Simulation summary

Task: estimate the HISS result for Ba3Ni2O6 (space group No. 139).
Answer: largest local spin magnetic moment μ_spin 1.345 μ_B

Q: What does HISS give for the (100) surface of Rb4IrO4 (space group I4/m) (16.3 Å film) (remark: not the ground state)?
A: The largest local spin magnetic moment μ_spin is 1.538 μ_B.

Q: What does r2SCAN+D3(BJ) give for N substituting for O (site 2 of 2) in LuH2O2Cl (space group Pnma) (6.25% N) (remark: doubtful: the result may have an error that comes from the set-up or the analysis)?
A: The largest local spin magnetic moment μ_spin is 0.255 μ_B.

Q: What does PBEsol give for the (100) surface of FeSeO4 (space group Pmn21) (11.9 Å film) (remark: not the ground state)?
A: The largest local spin magnetic moment μ_spin is 3.465 μ_B.

Task: estimate the LDA result for a neutral Hg vacancy (next to 4 Te) in Hg5SSeTe3 (space group Cm) (30-atom cell).
Answer: largest local spin magnetic moment μ_spin 0.000 μ_B

Q: What does BEEF-vdW give for the (0 0 1) facet of GdVO4 (gadolinium vanadate) (space group No. 88) (8.5 Å slab)?
A: The largest local spin magnetic moment μ_spin is 6.760 μ_B.

Q: What does PBEsol give for a zircon-type dysprosium vanadate(1 1 0) slab (7.6 Å slab)?
A: The largest local spin magnetic moment μ_spin is 4.909 μ_B.

Task: estimate the HSEsol result for Cs4IrS4 (space group C2/m) (remark: not the ground state).
Answer: largest local spin magnetic moment μ_spin 1.427 μ_B

Q: What does PBEsol give for H4MnO2Br2 (space group No. 12) (remark: not the ground state)?
A: The largest local spin magnetic moment μ_spin is 4.202 μ_B.

Task: estimate the r²SCAN result for Cu2WO5 (space group No. 12).
Answer: largest local spin magnetic moment μ_spin 0.687 μ_B

Task: estimate the r²SCAN result for CeAu4ZnGa (space group No. 119).
Answer: largest local spin magnetic moment μ_spin 0.915 μ_B

Q: What does optB88-vdW+U give for VGaO3 (space group P63/mmc)?
A: The largest local spin magnetic moment μ_spin is 1.903 μ_B.

Task: estimate the HSE06 result for MgInVCl6 (space group No. 149).
Answer: largest local spin magnetic moment μ_spin 1.913 μ_B

Q: What does r²SCAN give for a RuInO4(0 0 1) slab (space group No. 13) (10.4 Å slab) (remark: not the ground state)?
A: The largest local spin magnetic moment μ_spin is 1.643 μ_B.

Q: What does r²SCAN give for a film with its surfaces parallel to the (001) planes of AgSnMnTe3 (ca. 9 Å thick, in the ordered crystal's own setting, outermost Te sites occupied by Se)?
A: The largest local spin magnetic moment μ_spin is 4.236 μ_B.

Q: What does PBEsol give for a (11-20) film of VTlF2 (about 10 Å thick (on the ordered crystal's own axes), with Al for the outermost Tl)?
A: The largest local spin magnetic moment μ_spin is 2.330 μ_B.